DFT results

We ran r2SCAN on Sb substituting for V (site 1 of 3) in V5S8 in C2/m (1 in 10) and found that its density of electronic states g(E) within roughly 0.4 eV on either side of the Fermi level is 0.446 states/eV per atom, its spin polarisation in the vicinity of the Fermi level is 22.47 %, its net spin magnetisation per cell is 8.011 Bohr magnetons and its highest spin magnetic moment among all atomic sites is 1.836 Bohr magnetons.

We ran r2SCAN on the (110) face of LaSO in Cmce (10.7 Å thick) and found that its theoretical lowest direct bandgap is 2.325 eV.